First-principles data

With HSE06 hybrid DFT, we obtain for MgHgZn₂Te₃Se [Cm] a hole effective mass (harmonic mean over directions) of 0.282 mₑ, a Hill shear modulus of 19.11 GPa, a Hill Young's modulus E_H of 50.25 GPa, a maximum zone-centre phonon frequency ω_max of the modelled cell of 282.9 cm-1, an E_mix (ref. MgHgZn₂Se₄ and MgHgZn₂Te₄, both I4̄2m) of 8.701 meV/atom and a VRH Poisson's ratio of 0.315.

Calculations on SrCaNI [P6₃mc] with DFT (PBEsol) (remark: doubtful) yield a hole effective mass (harmonic mean over directions) of 5.762 mₑ.

With HSE06 hybrid DFT, we obtain for In₄AsP₃ [Cm] a hole effective mass (harmonic mean over directions) of 0.185 mₑ and an E_mix (ref. InP and InAs, both P63mc) of 4.989 meV/atom.

With r2SCAN meta-GGA, we obtain for NaN₃ (sodium nitride) [I4/mcm] a hole effective mass (harmonic mean over directions) of 1.499 mₑ.

Calculations on BaSrW2O8 [I-4] with DFT-LDA (remark: doubtful) yield a hole effective mass (harmonic mean over directions) of 2.371 mₑ.

With AM05+U, we obtain for BeZn₂CdSeTe₃ [Pm] a hole effective mass (harmonic mean over directions) of 0.261 mₑ and an E_mix (ref. BeZn₃SeTe₃ and BeCd₃SeTe₃, both Amm2) of 14.50 meV/atom.

Calculations on RbLi₂F₃ (rubidium lithium fluoride) [Immm] with r2SCAN meta-GGA (remark: doubtful) yield a hole effective mass (harmonic mean over directions) of 2.307 mₑ.

With DFT-LDA, we obtain for In₂GeCl₂Br₂ [Immm] (remark: doubtful) a hole effective mass (harmonic mean over directions) of 0.687 mₑ.

With r2SCAN meta-GGA, we obtain for MgCu₂GeTe₂Se₂ [Fmm2] (remark: doubtful: the gap is so narrow that the bands may be inverted) a hole effective mass (harmonic mean over directions) of 0.199 mₑ.

Calculations on KAg₃ZrSe₄ (potassium silver zirconium selenide) [P4̄3m] with LAK yield a hole effective mass (harmonic mean over directions) of 0.736 mₑ.

With r²SCAN+D3(BJ), we obtain for Mg2Sc3AlO8 [R-3m] (remark: doubtful) a hole effective mass (harmonic mean over directions) of 1.204 mₑ.

Calculations on Ba₂InBiO₆ (barium indium bismuth oxide) [R3̄] with r2SCAN meta-GGA yield a hole effective mass (harmonic mean over directions) of 1.808 mₑ.